Computed values

r2SCAN+rVV10 run on Sm(NO3)3·6H2O in #2 finished: shear modulus = 6.9 GPa, Young's modulus = 18.7 GPa, Poisson ratio = 0.36, density = 2.52 g/cm³, hydrostatic bulk modulus = 19.9 GPa, universal anisotropy index = 3.0; vs expt.: density 2.375 g/cm³
r2SCAN+rVV10 run on Ca2YSe3 (calcium yttrium selenide) in #71 finished: bulk modulus = 64 GPa
r²SCAN run on Y-Ru-Sn compound Y5Ru2Sn in #140 finished: resistivity times mean free path along worst axis = 29.0 ×10⁻¹⁶ Ω m², spin polarisation of current = -6 %
r²SCAN run on Sc6RhAu5 in Cmmm finished: width of hyperbolic range = 0.00 eV, mean interband ε2 from 800 to 2500 nm = 19